Relaxed structures from a DFT study of a Si vacancy near the interface of SiO2 on the polar faces of 4H-SiC (model 4)

They can include metastable forms and reference structures, such as a clean host or a free molecule. Learned potentials proposed many of the starting structures, and made any amorphous part.

A periodic cell (C92H8O62Si117, charge -1, net moment 1 μB), relaxed in r2SCAN:
279
Lattice="11.0972 0 0 -0.4268 11.089 0 -0.2095 -0.4619 25.8273" pbc="T T T"
C 8.904 4.144 0.644
C 9.712 1.165 0.699
C 6.696 1.922 0.687
C 10.363 9.286 0.679
C 7.223 9.981 0.686
C 1.553 0.263 0.824
C 3.729 2.521 0.847
C 0.758 3.328 0.753
C 5.937 4.713 0.827
C 2.96 5.502 0.812
C 0.013 6.323 0.776
C 8.109 7.07 0.793
C 5.108 7.708 0.796
C 4.149 10.636 0.754
O 2.352 8.251 0.915
Si 6.324 0.134 1.266
Si 8.446 2.386 1.299
Si 10.619 4.591 1.349
Si 9.841 7.583 1.346
Si 9.044 10.497 1.296
Si 3.279 0.767 1.407
Si 0.316 1.544 1.38
Si 2.466 3.791 1.383
Si 7.652 5.333 1.368
Si 4.659 5.996 1.365
Si 1.728 6.773 1.363
Si 6.8 8.263 1.365
Si 3.806 8.906 1.375
Si 5.421 3.04 1.515
C 0.248 10.24 1.579
C 0.689 9.819 3.057
C 6.33 0.136 3.202
C 8.45 2.367 3.218
C 10.588 4.58 3.247
C 1.642 6.777 3.242
C 9.76 7.544 3.246
C 3.783 8.987 3.25
C 8.866 10.485 3.211
C 3.326 0.846 3.287
C 0.329 1.633 3.262
C 2.477 3.814 3.279
C 7.616 5.311 3.263
C 4.643 6.021 3.267
C 6.763 8.267 3.258
C 5.457 3.065 3.352
Si 9.727 1.115 3.849
Si 2.024 8.547 3.763
Si 10.155 9.283 3.845
Si 7.18 9.997 3.847
Si 1.592 0.38 3.857
Si 6.762 1.84 3.88
Si 3.74 2.571 3.913
Si 0.761 3.341 3.876
Si 8.89 4.076 3.87
Si 5.913 4.807 3.903
Si 2.918 5.547 3.874
Si -0.069 6.306 3.862
Si 8.051 7.043 3.868
Si 5.056 7.76 3.875
Si 4.201 10.715 3.861
C 2.037 8.532 5.706
C 10.164 9.259 5.749
C 1.619 0.376 5.757
C 9.727 1.118 5.757
C 6.76 1.846 5.777
C 3.757 2.584 5.791
C 0.766 3.336 5.768
C 8.887 4.069 5.767
C 5.909 4.808 5.784
C 2.913 5.552 5.761
C -0.077 6.295 5.756
C 8.035 7.032 5.764
C 5.048 7.77 5.764
C 7.176 9.993 5.756
C 4.201 10.723 5.76
Si 11.011 -0.109 6.383
Si 8.034 0.618 6.404
Si 5.05 1.352 6.401
Si 2.044 2.103 6.391
Si 10.161 2.836 6.399
Si 7.187 3.573 6.406
Si 4.193 4.317 6.389
Si 1.201 5.06 6.379
Si 9.313 5.796 6.385
Si 6.323 6.538 6.394
Si 3.326 7.291 6.357
Si 0.347 8.028 6.367
Si 8.457 8.762 6.379
Si 5.476 9.495 6.395
Si 2.482 10.238 6.368
C 11.017 -0.105 8.284
C 8.033 0.619 8.309
C 5.053 1.352 8.305
C 2.052 2.112 8.285
C 10.163 2.833 8.31
C 7.188 3.573 8.31
C 4.198 4.311 8.274
C 1.203 5.056 8.269
C 9.309 5.791 8.284
C 6.314 6.534 8.289
C 3.334 7.279 8.264
C 0.347 8.021 8.275
C 8.455 8.758 8.283
C 5.477 9.495 8.305
C 2.489 10.238 8.275
Si 1.636 0.388 8.89
Si 9.734 1.106 8.938
Si 6.758 1.85 8.939
Si 3.768 2.589 8.894
Si 0.773 3.344 8.916
Si 8.896 4.071 8.935
Si 5.897 4.802 8.909
Si 2.915 5.542 8.874
Si -0.076 6.284 8.883
Si 8.021 7.026 8.89
Si 5.036 7.772 8.911
Si 2.062 8.511 8.887
Si 10.162 9.261 8.892
Si 7.187 9.987 8.933
Si 4.192 10.717 8.931
C 2.92 5.524 10.748
C 1.645 0.399 10.767
C 6.761 1.851 10.843
C 3.774 2.583 10.772
C 0.774 3.349 10.82
C 8.902 4.074 10.847
C 5.892 4.794 10.8
C -0.071 6.28 10.764
C 8.017 7.021 10.767
C 5.037 7.771 10.815
C 2.064 8.504 10.773
C 10.167 9.263 10.779
C 7.19 9.987 10.844
C 4.194 10.712 10.847
C 9.73 1.101 10.852
Si 9.742 7.521 11.335
Si 3.349 0.887 11.435
Si 0.351 1.614 11.416
Si 5.453 3.066 11.447
Si 2.506 3.796 11.415
Si 7.593 5.296 11.422
Si 4.606 6.034 11.398
Si 1.649 6.758 11.355
Si 6.756 8.258 11.433
Si 0.793 9.762 11.363
Si 6.334 0.126 11.48
Si 8.467 2.353 11.492
Si 10.609 4.591 11.495
Si 3.743 8.983 11.48
Si 8.897 10.454 11.515
C 1.684 6.702 13.201
C 9.737 7.515 13.157
C 0.835 9.807 13.21
C 0.339 1.618 13.278
C 2.62 3.675 13.321
C 7.555 5.281 13.311
C 4.586 6.034 13.274
C 6.766 8.247 13.331
C 6.335 0.125 13.383
C 3.388 1.034 13.36
C 8.453 2.365 13.418
C 5.302 3.016 13.372
C 10.637 4.613 13.512
C 3.723 8.982 13.465
C 8.908 10.422 13.551
C 3.764 2.581 13.792
Si 8.087 7.019 13.836
Si 1.655 0.426 13.878
Si 5.798 4.779 13.903
Si 2.916 5.467 13.882
Si -0.009 6.484 13.944
Si 5.073 7.712 13.937
Si 1.891 8.431 13.937
Si 9.767 1.115 14.009
Si 6.724 1.86 14.011
Si 0.848 3.291 13.97
Si 8.85 4.118 14.032
Si 10.338 9.11 13.95
Si 4.177 10.761 13.979
Si 7.126 9.943 14.062
H 3.744 2.598 14.885
C 0.373 8.015 15.164
O 1.483 0.453 15.53
O 5.618 4.895 15.534
O 2.776 5.433 15.516
O 8.42 6.975 15.453
O 10.041 1.221 15.645
O 6.94 1.886 15.642
O 0.875 3.028 15.618
O 5.341 7.5 15.556
O 4.241 10.68 15.626
O 8.585 4.348 15.662
O 6.759 9.868 15.693
Si 0.456 1.548 16.186
H 0.371 8.066 16.246
Si 8.424 5.74 16.511
Si 5.567 6.201 16.517
Si 5.445 10.211 16.616
Si 2.864 5.449 17.128
Si 6.756 1.823 17.243
O 7.003 6.018 17.304
O 9.73 5.727 17.456
O 4.255 6.256 17.479
O 6.236 0.348 17.598
O 5.584 2.874 17.58
O 1.392 5.984 17.577
O 4.89 9.172 17.747
O 0.552 1.475 17.777
O 3.217 4.055 17.877
O 8.064 1.963 18.206
Si -0.066 6.194 18.278
O -0.327 7.777 18.528
Si 4.5 3.407 18.645
O 10.525 10.361 19.123
Si 0.27 0.849 19.236
Si 4.708 9.537 19.329
O 3.811 2.218 19.449
O 4.115 -0.318 19.614
Si 0.035 8.94 19.592
O 5.4 4.313 19.669
O -0.059 5.331 19.671
O 1.646 9.008 19.685
Si 8.506 1.909 19.786
O 10.129 1.707 19.861
O 6.166 9.745 19.959
O 1.657 0.874 20.079
O 4.092 8.259 20.113
Si 3.277 0.926 20.215
O 2.2 6.468 20.234
O 7.941 3.339 20.352
Si 2.58 8.012 20.563
O 7.888 0.716 20.714
Si 6.472 3.882 20.829
Si 1.014 5.531 20.852
O -0.432 8.446 21.059
Si 7.106 10.279 21.144
O 8.438 9.396 21.248
O 5.823 2.591 21.547
O 1.714 4.205 21.46
O 8.618 6.763 21.681
O 3.641 1.124 21.791
O 6.616 5.126 21.841
Si 9.31 8.213 21.909
O 2.276 8.253 22.14
O 0.437 6.293 22.175
Si 4.582 2.233 22.492
O 6.405 9.998 22.584
Si 7.569 6.085 22.729
O 3.813 3.601 22.85
Si 2.445 4.412 22.919
Si 1.556 7.122 23.059
O 2.71 5.982 23.302
O 6.709 7.338 23.368
O 9.463 8.258 23.531
O 8.33 5.144 23.846
Si 6.236 8.87 23.765
O 5.192 1.669 23.874
O 7.678 2.553 24.054
O 10.178 3.181 24.109
O 1.512 3.936 24.118
O 4.626 8.833 24.072
O -0.131 10.15 24.115
O 1.179 1.426 24.244
O 2.454 10.484 24.195
O 0.795 7.715 24.341
Si 8.715 3.709 24.581
Si -0.524 8.681 24.664
Si 3.977 10.223 24.717
Si 1.465 -0.073 24.802
Si 0.538 2.824 24.752
Si 6.292 2.315 24.874
O 7.084 9.437 25.034
O 5.766 3.871 25.226
H 9.489 0.724 25.429
H 2.753 5.064 25.55
H -0.211 5.84 25.507
H 7.868 6.606 25.528
H 4.85 7.219 25.531
H 3.579 2.102 25.581

A periodic cell (C92H8O62Si117, charge -1, net moment 1 μB), relaxed in r2SCAN:
279
Lattice="11.0972 0 0 -0.4268 11.089 0 -0.2095 -0.4619 25.8273" pbc="T T T"
C 8.873 4.151 0.647
C 1.724 0.572 0.682
C 9.783 1.149 0.721
C 6.752 1.994 0.702
C 0.751 3.402 0.707
C 7.275 10.005 0.679
C 4.292 10.851 0.726
C 3.782 2.736 0.828
C 5.896 4.793 0.798
C 2.831 5.807 0.832
C -0.12 6.28 0.789
C 8.037 7.058 0.795
C 5.146 7.792 0.807
C 10.429 9.156 0.755
Si 6.402 0.23 1.253
Si 3.339 0.952 1.325
Si 0.422 1.627 1.308
Si 8.485 2.398 1.294
Si 2.445 3.959 1.344
Si 10.574 4.584 1.346
Si 4.604 6.1 1.349
Si 3.906 9.086 1.279
Si 9.051 10.47 1.287
Si 7.608 5.338 1.367
Si 9.731 7.504 1.358
Si 6.811 8.288 1.385
Si 5.45 3.13 1.509
Si 1.428 7.011 1.488
C 0.626 8.967 1.659
C 0.736 9.581 3.094
C 6.355 0.141 3.191
C 3.343 0.869 3.225
C 0.353 1.602 3.212
C 8.466 2.354 3.213
C 10.576 4.553 3.248
C 3.727 8.986 3.177
C 8.913 10.463 3.203
C 5.463 3.074 3.345
C 2.47 3.833 3.251
C 7.595 5.297 3.264
C 4.624 6.031 3.255
C 1.604 6.759 3.33
C 9.71 7.491 3.26
C 6.757 8.275 3.269
Si 1.618 0.307 3.715
Si 9.754 1.111 3.828
Si 5.036 7.766 3.845
Si 7.197 10 3.844
Si 4.195 10.731 3.808
Si 6.769 1.844 3.873
Si 3.735 2.578 3.881
Si 0.768 3.317 3.854
Si 8.881 4.063 3.871
Si 5.895 4.809 3.9
Si 2.904 5.539 3.876
Si -0.103 6.272 3.899
Si 8.018 7.02 3.887
Si 2.042 8.478 3.879
Si 10.151 9.205 3.86
C 1.622 0.329 5.68
C 9.739 1.102 5.738
C 0.768 3.314 5.749
C 5.038 7.767 5.745
C 7.186 9.986 5.748
C 4.201 10.71 5.722
C 6.763 1.839 5.768
C 3.755 2.573 5.766
C 8.881 4.055 5.767
C 5.899 4.801 5.782
C 2.914 5.536 5.766
C -0.092 6.27 5.782
C 8.022 7.015 5.776
C 2.059 8.5 5.762
C 10.162 9.23 5.754
Si 2.043 2.067 6.35
Si 8.041 0.61 6.392
Si 5.049 1.34 6.377
Si 10.164 2.82 6.387
Si 7.181 3.564 6.402
Si 4.188 4.298 6.386
Si 1.202 5.035 6.379
Si 9.301 5.777 6.4
Si 6.312 6.529 6.392
Si 3.339 7.264 6.381
Si 0.347 8.002 6.384
Si 8.454 8.746 6.384
Si 5.476 9.489 6.376
Si 2.488 10.226 6.357
Si 10.596 10.959 6.357
C 11.024 -0.122 8.266
C 8.039 0.607 8.298
C 5.056 1.336 8.287
C 2.053 2.087 8.257
C 10.165 2.818 8.299
C 7.187 3.561 8.306
C 4.198 4.292 8.271
C 1.205 5.037 8.268
C 9.305 5.776 8.292
C 6.31 6.523 8.287
C 3.342 7.259 8.276
C 0.35 8.003 8.283
C 8.455 8.743 8.283
C 5.48 9.483 8.291
C 2.494 10.226 8.265
Si 1.64 0.372 8.88
Si 9.74 1.091 8.927
Si 6.76 1.836 8.929
Si 3.767 2.569 8.88
Si 0.777 3.322 8.905
Si 8.897 4.054 8.933
Si 5.896 4.788 8.906
Si 2.918 5.521 8.877
Si -0.074 6.264 8.885
Si 8.019 7.012 8.892
Si 5.04 7.761 8.914
Si 2.067 8.498 8.885
Si 10.165 9.248 8.888
Si 7.188 9.976 8.927
Si 4.196 10.705 8.922
C 2.925 5.508 10.75
C 1.649 0.385 10.759
C 9.735 1.086 10.843
C 6.764 1.838 10.835
C 3.776 2.567 10.762
C 0.78 3.331 10.81
C 8.907 4.058 10.844
C 5.895 4.782 10.797
C -0.066 6.264 10.764
C 8.02 7.008 10.766
C 5.042 7.761 10.817
C 2.069 8.491 10.771
C 10.171 9.251 10.774
C 7.193 9.975 10.838
C 4.199 10.699 10.84
Si 9.746 7.507 11.331
Si 3.354 0.872 11.43
Si 0.355 1.599 11.41
Si 5.455 3.053 11.44
Si 2.511 3.78 11.411
Si 7.598 5.282 11.421
Si 4.611 6.022 11.397
Si 1.654 6.744 11.355
Si 6.761 8.247 11.433
Si 0.797 9.749 11.358
Si 6.338 0.114 11.476
Si 8.471 2.338 11.487
Si 10.615 4.574 11.492
Si 3.748 8.972 11.48
Si 8.901 10.441 11.51
C 1.692 6.69 13.201
C 9.744 7.503 13.153
C 0.841 9.794 13.205
C 0.344 1.604 13.272
C 2.626 3.661 13.319
C 7.563 5.269 13.31
C 4.593 6.023 13.273
C 6.773 8.238 13.33
C 6.342 0.115 13.381
C 3.395 1.021 13.357
C 8.459 2.353 13.415
C 5.306 3.005 13.364
C 10.646 4.599 13.508
C 3.73 8.972 13.466
C 8.914 10.41 13.545
C 3.769 2.569 13.787
Si 8.095 7.009 13.835
Si 1.661 0.412 13.872
Si 5.806 4.767 13.9
Si 2.924 5.454 13.883
Si -0.003 6.471 13.941
Si 5.082 7.701 13.938
Si 1.897 8.42 13.936
Si 10.343 9.099 13.945
Si 9.774 1.102 14.005
Si 6.728 1.852 14.008
Si 0.855 3.276 13.969
Si 8.86 4.107 14.032
Si 4.185 10.75 13.984
Si 7.134 9.934 14.062
H 3.752 2.584 14.881
C 0.376 8.005 15.161
O 1.489 0.434 15.523
O 5.635 4.884 15.531
O 2.792 5.418 15.519
O 8.433 6.969 15.45
O 10.047 1.204 15.641
O 6.934 1.901 15.638
O 0.881 3.007 15.617
O 5.358 7.49 15.555
O 4.257 10.671 15.631
O 8.613 4.346 15.664
O 6.773 9.864 15.694
Si 0.462 1.526 16.186
H 0.374 8.056 16.244
Si 8.449 5.738 16.513
Si 5.588 6.191 16.514
Si 5.465 10.213 16.625
Si 2.879 5.457 17.131
Si 6.756 1.844 17.241
O 7.024 6.008 17.302
O 9.756 5.743 17.459
O 4.278 6.251 17.477
O 6.263 0.357 17.596
O 5.573 2.882 17.581
O 1.415 6.024 17.568
O 0.56 1.438 17.774
O 4.92 9.174 17.761
O 3.212 4.069 17.9
O 8.065 2.016 18.198
Si -0.039 6.195 18.293
O -0.317 7.764 18.604
Si 4.499 3.413 18.659
O 10.526 10.359 19.178
Si 0.275 0.849 19.251
Si 4.718 9.546 19.342
O 3.816 2.221 19.457
O 4.112 -0.312 19.579
O 0.009 5.276 19.648
O 5.397 4.308 19.69
Si 0.037 8.94 19.66
O 1.648 9.015 19.749
O 10.139 1.74 19.845
Si 8.517 1.957 19.775
O 6.17 9.768 19.983
O 1.665 0.886 20.09
Si 3.287 0.924 20.215
O 2.237 6.47 20.237
O 4.102 8.283 20.152
O 7.939 3.373 20.366
Si 2.593 8.013 20.606
O 7.9 0.755 20.686
Si 1.079 5.485 20.833
Si 6.467 3.899 20.861
O -0.425 8.461 21.135
Si 7.125 10.331 21.143
O 8.451 9.44 21.267
O 1.814 4.175 21.442
O 5.84 2.61 21.603
O 8.598 6.818 21.729
O 3.685 1.088 21.782
O 6.594 5.173 21.844
Si 9.301 8.261 21.967
O 0.464 6.224 22.149
O 2.269 8.222 22.188
Si 4.616 2.162 22.541
O 6.444 10.115 22.598
Si 7.512 6.154 22.745
O 3.826 3.51 22.948
Si 2.495 4.38 22.928
Si 1.55 7.053 23.066
O 2.756 5.959 23.282
O 6.649 7.43 23.351
O 9.439 8.316 23.593
Si 6.217 8.981 23.752
O 5.243 1.556 23.909
O 8.242 5.221 23.889
O 0.989 1.482 24.05
O 7.668 2.602 24.038
O 4.619 9.037 23.994
O 2.908 -0.426 24.11
O 10.145 3.335 24.083
O 1.517 3.982 24.119
O -0.068 10.127 24.153
O 0.72 7.591 24.332
Si 8.671 3.778 24.582
Si 1.466 0.071 24.746
Si 0.492 2.883 24.689
Si -0.48 8.672 24.693
Si 6.299 2.327 24.878
Si 3.488 9.718 24.939
O 7.074 9.488 25.037
O 5.752 3.887 25.21
H 9.558 0.666 25.448
H -0.265 5.813 25.525
H 7.808 6.606 25.532
H 4.925 7.27 25.542
H 3.627 2.259 25.561
H 2.6 5.37 25.569
O 2.712 8.474 25.742

A periodic cell (C92H8O62Si117, charge -2), relaxed in r2SCAN:
279
Lattice="11.0972 0 0 -0.4268 11.089 0 -0.2095 -0.4619 25.8273" pbc="T T T"
C 8.864 4.114 0.649
C 9.672 1.139 0.705
C 6.659 1.869 0.675
C 10.292 9.288 0.683
C 7.19 9.953 0.694
C 4.065 10.514 0.657
C 1.511 0.253 0.796
C 3.697 2.471 0.832
C 0.721 3.314 0.75
C 5.904 4.666 0.819
C 2.925 5.463 0.834
C -0.026 6.297 0.788
C 8.073 7.041 0.797
C 5.074 7.666 0.791
O 2.293 8.203 1.024
Si 6.227 0.06 1.18
Si 3.26 0.69 1.343
Si 8.402 2.349 1.293
Si 10.579 4.567 1.35
Si 9.808 7.569 1.337
Si 8.986 10.481 1.315
Si 0.283 1.524 1.366
Si 2.437 3.745 1.377
Si 7.616 5.301 1.365
Si 4.627 5.954 1.358
Si 1.683 6.718 1.396
Si 6.764 8.231 1.36
Si 3.769 8.858 1.4
Si 5.386 2.991 1.497
C 0.213 10.221 1.56
C 0.657 9.795 3.041
C 6.284 0.094 3.165
C 8.417 2.336 3.216
C 9.732 7.519 3.247
C 8.836 10.463 3.224
C 3.301 0.803 3.256
C 0.3 1.608 3.255
C 5.429 3.031 3.34
C 2.451 3.776 3.279
C 10.555 4.551 3.252
C 7.587 5.281 3.263
C 4.617 5.987 3.267
C 1.608 6.729 3.271
C 6.734 8.236 3.258
C 3.759 8.942 3.273
Si 1.569 0.352 3.834
Si 9.701 1.091 3.845
Si 1.994 8.509 3.757
Si 10.129 9.26 3.837
Si 7.143 9.972 3.83
Si 4.17 10.679 3.845
Si 6.727 1.797 3.856
Si 3.714 2.526 3.894
Si 0.734 3.312 3.87
Si 8.859 4.045 3.865
Si 5.886 4.771 3.895
Si 2.893 5.508 3.875
Si -0.103 6.274 3.868
Si 8.024 7.015 3.862
Si 5.032 7.724 3.878
C 1.6 0.351 5.747
C 2.014 8.504 5.71
C 10.144 9.236 5.748
C 9.707 1.097 5.758
C 6.737 1.816 5.766
C 3.737 2.554 5.783
C 0.745 3.312 5.768
C 8.864 4.043 5.768
C 5.888 4.779 5.782
C 2.895 5.522 5.766
C -0.103 6.269 5.764
C 8.013 7.007 5.764
C 5.03 7.74 5.771
C 7.151 9.969 5.75
C 4.179 10.696 5.755
Si 8.013 0.593 6.395
Si 5.029 1.324 6.393
Si 2.026 2.078 6.382
Si 10.142 2.814 6.396
Si 7.165 3.543 6.397
Si 4.175 4.287 6.384
Si 1.181 5.035 6.378
Si 9.291 5.771 6.385
Si 6.305 6.51 6.393
Si 3.307 7.265 6.355
Si 0.326 8.004 6.366
Si 8.436 8.74 6.371
Si 5.455 9.47 6.389
Si 2.462 10.213 6.36
Si 10.567 10.958 6.374
C 11.005 -0.123 8.281
C 8.02 0.6 8.306
C 5.041 1.332 8.303
C 2.04 2.093 8.281
C 10.151 2.816 8.311
C 7.174 3.552 8.309
C 4.186 4.29 8.275
C 1.191 5.038 8.271
C 9.294 5.772 8.286
C 6.302 6.513 8.292
C 3.322 7.259 8.266
C 0.334 8.002 8.277
C 8.441 8.739 8.28
C 5.464 9.475 8.304
C 2.476 10.219 8.272
Si 1.625 0.37 8.884
Si 9.722 1.089 8.933
Si 6.746 1.831 8.935
Si 3.756 2.57 8.89
Si 0.763 3.326 8.913
Si 8.883 4.053 8.934
Si 5.886 4.783 8.909
Si 2.905 5.523 8.872
Si -0.088 6.266 8.882
Si 8.009 7.008 8.89
Si 5.025 7.753 8.91
Si 2.051 8.494 8.883
Si 10.15 9.244 8.887
Si 7.174 9.969 8.929
Si 4.18 10.698 8.926
C 2.916 5.512 10.749
C 1.64 0.387 10.764
C 9.725 1.09 10.849
C 6.757 1.841 10.843
C 3.769 2.571 10.772
C 0.77 3.337 10.819
C 8.896 4.063 10.848
C 5.888 4.783 10.805
C -0.076 6.268 10.765
C 8.012 7.008 10.77
C 5.033 7.759 10.82
C 2.06 8.492 10.773
C 10.162 9.25 10.776
C 7.185 9.974 10.843
C 4.189 10.7 10.846
Si 9.737 7.509 11.336
Si 3.346 0.875 11.432
Si 0.347 1.602 11.41
Si 5.448 3.056 11.447
Si 2.504 3.787 11.415
Si 7.59 5.286 11.431
Si 4.601 6.023 11.403
Si 1.645 6.747 11.354
Si 6.755 8.246 11.436
Si 0.789 9.75 11.359
Si 6.331 0.117 11.477
Si 8.465 2.345 11.492
Si 10.605 4.58 11.495
Si 3.74 8.973 11.483
Si 8.895 10.444 11.51
C 1.687 6.698 13.2
C 9.739 7.508 13.158
C 0.837 9.799 13.206
C 0.342 1.611 13.271
C 2.623 3.672 13.324
C 7.559 5.276 13.329
C 4.586 6.03 13.282
C 6.773 8.242 13.335
C 6.342 0.124 13.379
C 3.392 1.028 13.357
C 8.46 2.365 13.421
C 5.302 3.013 13.372
C 10.642 4.608 13.509
C 3.728 8.98 13.473
C 8.915 10.418 13.541
C 3.765 2.576 13.792
Si 1.659 0.418 13.868
Si 5.799 4.775 13.914
Si 2.916 5.466 13.896
Si -0.005 6.479 13.944
Si 8.096 7.015 13.857
Si 5.08 7.709 13.944
Si 1.894 8.425 13.938
Si 10.342 9.104 13.948
Si 9.773 1.11 14.005
Si 6.729 1.863 14.009
Si 0.852 3.286 13.962
Si 4.187 10.761 13.983
Si 8.862 4.119 14.051
Si 7.138 9.944 14.052
H 3.745 2.588 14.885
C 0.377 8.01 15.163
O 1.492 0.443 15.517
O 5.618 4.894 15.543
O 2.759 5.457 15.53
O 8.456 6.977 15.472
O 10.053 1.212 15.64
O 6.949 1.929 15.635
O 0.883 3.021 15.605
O 5.368 7.499 15.557
O 4.278 10.705 15.628
O 8.643 4.37 15.688
O 6.795 9.884 15.683
Si 0.47 1.542 16.177
H 0.371 8.053 16.246
Si 5.579 6.204 16.526
Si 8.468 5.757 16.556
Si 5.495 10.251 16.613
Si 2.858 5.473 17.149
Si 6.787 1.877 17.241
O 7.019 6.02 17.306
O 4.26 6.279 17.475
O 6.306 0.387 17.585
O 5.598 2.901 17.585
O 9.74 5.759 17.555
O 1.384 5.978 17.619
O 4.963 9.213 17.742
O 0.594 1.479 17.758
O 3.239 4.073 17.867
O 8.101 2.052 18.186
Si -0.043 6.253 18.381
O -0.279 7.859 18.508
Si 4.519 3.445 18.655
Si 0.302 0.909 19.239
O -0.559 10.426 19.165
Si 4.742 9.616 19.316
O 4.123 -0.249 19.53
O 3.831 2.273 19.469
Si 0.08 9.001 19.605
O 5.422 4.347 19.672
O 1.687 9.097 19.689
O 10.191 1.839 19.814
Si 8.563 1.989 19.765
O -0.011 5.526 19.841
O 6.158 9.882 19.997
O 1.681 0.94 20.078
O 4.147 8.331 20.072
Si 3.3 0.966 20.207
O 2.286 6.574 20.223
O 7.929 3.366 20.375
Si 2.643 8.109 20.572
O 8.047 0.741 20.663
Si 6.462 3.917 20.863
Si 1.12 5.737 21.009
O 8.459 9.271 21.026
O -0.363 8.462 21.06
Si 7.241 10.313 21.091
O 1.817 4.361 21.526
O 5.79 2.66 21.612
O 8.713 6.716 21.702
O 3.666 1.114 21.776
O 6.62 5.189 21.836
Si 9.355 8.203 21.861
O 2.44 8.4 22.139
O 0.741 6.515 22.358
Si 4.56 2.209 22.553
O 6.751 10.138 22.615
Si 7.591 6.127 22.73
O 3.755 3.528 23.002
Si 2.488 4.52 23.019
O 6.757 7.425 23.312
Si 1.922 7.411 23.386
O 2.911 6.037 23.473
O 9.403 8.366 23.477
Si 6.377 8.996 23.723
O 5.206 1.545 23.879
O 8.278 5.155 23.873
O 4.801 9.192 23.862
O 7.657 2.54 24.054
O 10.143 3.214 24.108
O 1.453 4.042 24.149
O -0.202 10.21 24.12
O 2.436 10.623 24.144
O 1.144 1.487 24.219
O 0.683 7.75 24.444
Si 8.674 3.71 24.584
Si 3.341 9.294 24.602
Si 0.513 2.88 24.74
Si 10.502 8.727 24.653
Si 1.43 -0.021 24.757
Si 6.27 2.26 24.866
O 7.18 9.408 25.068
O 5.737 3.819 25.22
H 9.45 0.683 25.435
H -0.216 5.833 25.518
H 7.83 6.578 25.532
H 4.827 7.183 25.521
H 3.556 2.056 25.566
H 2.708 5.048 25.573
